| Compound | Space group | Method | Remark | Softest optical mode frequency at q = 0 (negative if unstable) [cm⁻¹] |
|---|---|---|---|---|
| Ba2Zr3O8 | C2/m | MACE-MPA-0+D3(BJ) (machine-learned potential) | - | 89.11 |
| ScTiPd2 | P4/mmm, tetragonal | PET-OMat-S (machine-learned potential) | - | 86.76 |
| Ta2Pt | I4/mcm, tetragonal | PET-MAD-S 1.6 (machine-learned potential) | - | 74.11 |
| Ti2RhSi2 | P4/mbm | MACE-MPA-0 (machine-learned potential) | - | 84.18 |
| Ga2V2O7 | C2/m, monoclinic | DFT-PBEsol | - | 111.9 |
| Y3Co2Ni | P4/mmm | PET-OMat-S (machine-learned potential) | - | 67.39 |
| Y2Sb | P4/nmm, tetragonal | PET-MAD-S 1.6 (machine-learned potential) | - | 74.45 |
| Mn4FeNi5 | C2/m | MACE-MPA-0 (machine-learned potential) | - | 76.99 |
| Cs2SiH6 | Fm-3m, cubic | PET-MAD-S 1.6 (machine-learned potential) | - | 69.23 |
| Mg2HgZnS4 | P3m1, trigonal | DFT-PBEsol | - | 29.21 |
| YScAuAg | P4mm, tetragonal | DFT-PBEsol | - | 73.97 |
| VCrFeSi | F-43m, cubic | DFT-PBEsol | - | 227.9 |
| Mg4Cu5Zn | P4/mmm, tetragonal | DFT-PBEsol | - | 71.68 |
| Y4Ag2ZnAl | R-3m, rhombohedral | DFT-PBEsol | - | 54.67 |
| ScAu8Ga2 | C2/m, monoclinic | DFT-PBEsol | - | 35.49 |
| HfTi2Zn3 | P4/mmm, tetragonal | DFT-PBEsol | - | 100.0 |
| Pt4Ni5 | I4/mmm, tetragonal | DFT-PBEsol | - | 97.20 |
| Pd6CuZn2 | Fmmm | DFT-PBEsol | - | 106.7 |
| BaPt2Zn4 | P42/mnm | DFT-PBEsol | - | 53.69 |
| Ag2Cu7 | I4/mmm, tetragonal | MEAM (force field) | doubtful: it relaxed to a cell whose proportions differ from the given one's by over 8% | 50.68 |
| LaMn6Sn4Ge2 | P6/mmm, hexagonal | MACE-MPA-0 (machine-learned potential) | - | 73.33 |
| SrCaZnP2 | Cmc21, orthorhombic | DFT-PBEsol | - | 89.02 |
| Ca3Ni2Sn4 | C2/m, monoclinic | DFT-PBEsol | - | 47.97 |
| Ba2LuWO6 | Fm-3m, cubic | DFT-PBEsol | - | 79.34 |
| RaCa2Sb2 | P-3m1 | N12 | - | 58.03 |
| Ra2YMoO6 | Fm-3m, cubic | DFT-PBEsol | - | 85.20 |
| ScTiSnN | P63mc | MACE-MPA-0 (machine-learned potential) | - | 61.87 |
| CoNi2Ga6 | P-3m1 | DFT-PBEsol | - | 55.11 |
| WAgCu | I4mm, tetragonal | SevenNet-l3i5 (machine-learned potential) | - | 100.6 |
| ScZr8 | P6/mmm, hexagonal | DFT-PBEsol | - | 87.30 |
| MgAu2F8 | C2/m, monoclinic | PET-MAD-S 1.6+D3(BJ) (machine-learned potential) | - | 20.90 |
| Pd5Ni2 | I4/mmm, tetragonal | SevenNet-0 (machine-learned potential) | - | 66.35 |